We ran RPBE//r2SCAN+rVV10 on Ge(111)–Cl (one Cl per surface Ge) after uptake of 21.7 O per nm² (1.25 nm² supercell) (remark: a rebuilt layer, which a real surface needn't reach; r2SCAN+rVV10 missed its lab check on level shifts) and found that its shift of the vacuum level from the unmodified surface (against the potential deep in the slab) is -0.35 eV.
We ran r2SCAN+rVV10 on initially bare α-Al2O3(1-102) with 4.1 × 10¹⁴ O atoms/cm² each replaced by 2 Cl (1.22 nm² supercell) (remark: a rebuilt layer, which a real surface needn't reach) and found that its shift of the vacuum level from the unmodified surface (against the potential deep in the slab) is 1.68 eV.
We ran rev-vdW-DF2//r2SCAN+rVV10 on hydroxylated, reconstructed tetragonal SrTiO3(001) with a SrO termination, twofold Sr-bridging OH and lattice OH, after adsorbing 0.8 HCl per nm² (1.21 nm² supercell) (remark: a rebuilt layer, which a real surface needn't reach) and found that its shift of the vacuum level from the unmodified surface (against the potential deep in the slab) is 0.50 eV.
We ran RPBE//r2SCAN+rVV10 on HF-adsorbed β-Si3N4(0001) (1.3 HF per nm², starting termination 6.0 F and 6.0 NH per nm²) (1.50 nm² supercell) (remark: a rebuilt layer, which a real surface needn't reach) and found that its shift of the vacuum level from the unmodified surface (against the potential deep in the slab) is -0.22 eV.
We ran r2SCAN+rVV10 on initially bare α-MoO3(010), after replacing 7.0 O per nm² by S (1.29 nm² supercell) (remark: the slab may be too thin) and found that its shift of the vacuum level from the unmodified surface (against the potential deep in the slab) is -0.94 eV.
When SnO2(110) (rutile, initially clean) + 4.7 HF(ads) per nm² (1.29 nm² supercell) is calculated with HSE06//r2SCAN+rVV10 (remark: sensitive to the slab's thickness), the shift of the vacuum level from the unmodified surface (against the potential deep in the slab) is 0.23 eV.